* paraelectric lithium niobate, under biaxial strain of -1% in the (0001) plane: PBE computed band gap Eg 2.52 eV [lab value: unstrained LiNbO3 (R3c): optical gap 3.68 eV (direct, stoichiometric composition)]